DFT results

r²SCAN run on UVC2 (Pnma) finished: states at the Fermi level per eV per atom of its element (U 6d) = 0.20, states at the Fermi level per eV per atom of its element (U 5f) = 1.95, states at the Fermi level per eV per atom of its element (V 3d) = 0.84, states at the Fermi level per eV per atom of its element (C 2p) = 0.063
r²SCAN run on TiAgAu2 (P4/mmm) finished: magnetisation = 0.17 T, spin polarisation at Fermi level = 34 %
r²SCAN run on NiCu4Ga (C2/m, No. 12) finished: mean Bader basin volume (Ni) = 11.7 Å³, mean Bader basin volume (Cu) = 11.5 Å³, mean Bader basin volume (Ga) = 12.2 Å³
r2SCAN+rVV10 shifted to the HSE06 gap run on half-Heusler LiMgBi finished: refractive index at long wavelengths = 3.17, electronic permittivity = 10.1, refractive index at 589 nm = 3.80, onset of direct absorption at 1 per μm = 1.19 eV, theoretical onset above band gap = 0.07 eV, onset of direct absorption at 10 per μm = 2.26 eV
r2SCAN+rVV10 run on NaInGeSe4 (I-4, No. 82) finished: quadrupole coupling size (In) = 228 MHz, highest NQR line (In) = 37.9 MHz, field gradient Vzz (Ge) = 1.18 ×10²¹ V/m², field gradient's asymmetry (Ge) = 0.00, quadrupole coupling size (Ge) = 5.59 MHz, highest NQR line (Ge) = 0.931 MHz
r2SCAN+U run on MgTi23O40 (Cm, No. 8) finished: bulk modulus = 179 GPa
r²SCAN run on Ag5SbS6 (C2/m, No. 12) finished: mean Bader basin volume (Ag) = 17.8 Å³, mean Bader basin volume (Sb) = 15.4 Å³, mean Bader basin volume (S) = 21.4 Å³
r2SCAN shifted to the HSE06 gap run on Rb2CdHf3O8 (R3m, No. 160) finished: refractive index at long wavelengths = 1.79, electronic permittivity = 3.22, refractive index at 589 nm = 1.82, birefringence at long wavelengths = 0.123, birefringence at 589 nm = 0.133, Abbe number = 40
r²SCAN run on Ir4Ga8B (I41/acd, No. 142) finished: reflectance (450 nm) = 47 %, reflectance (550 nm) = 48 %, reflectance (633 nm) = 47 %, reflectance (650 nm) = 47 %
r²SCAN run on Y2Co2GeC (Immm, No. 71) finished: mean Bader charge (Y) = 1.72 e, mean Bader charge (Co) = -0.55 e, mean Bader charge (Ge) = -0.73 e, mean Bader charge (C) = -1.61 e
r²SCAN run on Ba3AgTl2 (Cmmm, No. 65) finished: colour CIELAB (L*) = 81, colour CIELAB (a*) = -1, colour CIELAB (b*) = 5, colour CIELAB (C*) = 5
r²SCAN run on BaPtGe2Si (I4mm, No. 107) finished: wavelength (dip in reflectance) = 540 nm, reflectance (dip in reflectance) = 45 %
r²SCAN run on Pt12In3Bi (P4/mmm, No. 123) finished: absorption of a small sphere in water (400 to 700 nm) = 10 μm²/μm³, absorption of a small sphere in water (700 to 1350 nm) = 2.4 μm²/μm³
r2SCAN+rVV10 run on PuH2I3 (P-1, No. 2) finished: electron mass (at 4° from a) = 3.0 m_e, electron mass (at 23° from [101]) = 28 m_e
r²SCAN run on Na2CdSiO4 (I-4) finished: distance to the next valence band = 0.01 eV
r²SCAN run on SrCaB5O9Cl·H2O (P1) finished: elastic constant (C44) = 29.4 GPa, elastic constant (C55) = 63.2 GPa, elastic constant (C66) = 62.4 GPa, elastic constant (C14) = -1.7 GPa, elastic constant (C15) = 4.9 GPa, elastic constant (C16) = -9.7 GPa
r²SCAN run on Y2PdAu3Al4 (P-4m2) finished: wavelength (dip in reflectance) = 510 nm, reflectance (dip in reflectance) = 42 %
r²SCAN run on PbPuO4 (Pbcm, No. 57) finished: site moments (Pu) = 1.86 μB
r²SCAN run on SrCaRhCu (Amm2, No. 38) finished: volume = 24.8 Å³ per atom
r²SCAN run on KNiAu3(CN)6 (P312, No. 149) finished: nearest neighbours (C–N) = 1.16 Å, nearest neighbours (Au–C) = 1.98 Å, nearest neighbours (Ni–N) = 2.06 Å, nearest neighbours (K–N) = 2.93 Å
HSE run on Na2AgNiO4 (P2/m, No. 10) finished: sizes of the largest moments within atomic spheres (Ni) = 1.00 μB
r2SCAN+rVV10 run on CuNb4Se8 (C2/m, No. 12) finished: field gradient Vzz (Cu) = 0.90 ×10²¹ V/m², field gradient's asymmetry (Cu) = 0.52, quadrupole coupling size (Cu) = 4.77 MHz, highest NQR line (Cu) = 2.49 MHz
r2SCAN+rVV10 run on C13H9NO4 (P-1, No. 2) finished: distance to the next valence band = 0.12 eV
r2SCAN+U run on MgCoTi(PO4)3 (R3c, No. 161) finished: theoretical band gap = 1.68 eV